Al₃Te₄ (No. 12), keeping the Sc₃Te₄ lattice
functional: r²SCAN
theoretical band gap: 0.00 eV

Pd₄CuIn₅ (No. 156), under biaxial strain of +2% in the (0001) plane, other dimensions fixed
functional: PBEsol
theoretical band gap: 0.00 eV

MgSn₂I₆ (No. 12)
functional: MS-PBEl
theoretical band gap: 2.28 eV

CdZn₂S₃ (No. 156)
functional: r²SCAN
theoretical band gap: 1.82 eV

Nb2CrSi6 (C222)
functional: TPSS
theoretical band gap: 0.00 eV

K₂NaP (No. 194)
functional: r²SCAN
theoretical band gap: 0.82 eV

PbTa₂O₂F₈ (No. 2), keeping the PbV₂O₂F₈ lattice
functional: HSE06
theoretical band gap: 5.91 eV

V₂O₅ (vanadium pentoxide) (No. 55), sheared by +3% between the [010] and [001] axes
functional: LDA
theoretical band gap: 1.24 eV
experimental value: unstrained V2O5 (Pmmn): band gap = 2.4 eV

Ta₅Si₃ (pentatantalum trisilicide) (No. 140), keeping the Pu₅Si₃ lattice
functional: PBEsol
theoretical band gap: 0.00 eV
experimental value: unstrained Ta5Si3 (hexagonal, P63/mcm): band gap = 0 eV (metallic, no gap)

AgAlGeO4 (I-4), I-4 order with 100% unlike pairs
functional: HSE06
theoretical band gap: 3.52 eV

LuBiO₄ (No. 14)
functional: r²SCAN
theoretical band gap: 1.15 eV

Cs₂HfClBr₅ (No. 107)
functional: TPSSh
theoretical band gap: 4.22 eV